Calculated properties

In2PAs (space group P-4m2, No. 115) by DFT-PBE → K0 54 GPa
CrNbCN (space group R3m, No. 160) by PET-OMat-S (machine-learned potential) → K0 256 GPa
ThNiSn (space group F-43m, No. 216) by SevenNet-l3i5 (machine-learned potential) → K0 121 GPa
InGaAl2O6 (space group R3, No. 146) by MACE-MPA-0 (machine-learned potential) → K0 192 GPa
NiCoAl5 (space group R3m) by PET-OMat-S (machine-learned potential) → K0 107 GPa
InBTeF4 (space group F-43m) by DFT-PBEsol → K0 35 GPa
Ti2V2Mn2FeCo (space group P4mm, No. 99) by SevenNet-0 (machine-learned potential) → K0 211 GPa
BaSrPb2O6 (space group Fm-3m) by MACE-MPA-0 (machine-learned potential) → K0 104 GPa